C on Si's site with added F near the interface of nitrided SiO2 on the polar faces of 4H-SiC, 5.8 Å into 4H-SiC from interface 1, Si face (0001) of 4H-SiC against nitrided SiO₂ / HSE06 (remark: one site in one model; this method missed its lab check) / transition level above valence band of 4H-SiC (+1/-1): 1.84 eV